First-principles data

formula & symmetry & method & remark & result \\
\hline
Ni(HSeO₃)₂·4H₂O & C2/c & HSE06 & - & ε_inf 2.53; index of refraction (n) 1.59; birefringence 0.094; sub-bandgap reflectance 0.052; electronic polarizability αe 18.8 Å³ per formula unit \\
SrCa₂Sc₆O₁₂ & P3̄ & r²SCAN & has imaginary modes & ε_inf 4.20; index of refraction (n) 2.05; birefringence 0.047; sub-bandgap reflectance 0.118; electronic polarizability αe 31.3 Å³ per formula unit; maximum polar-mode LO frequency ωLO 676 cm^-1 \\